First-principles data

Within SevenNet-0 (machine-learned potential), SnWO₅ (Pmn2₁) (-3% biaxial strain in the (001) plane) (remark: doubtful) is found to have a mean atomic volume of 14 Å3/atom.
MgInAlO₄ (Imma) was studied in MACE-MPA-0 (machine-learned potential), where its min. optical phonon freq. at Γ (imag. as negative) equals 100.7 cm^-1.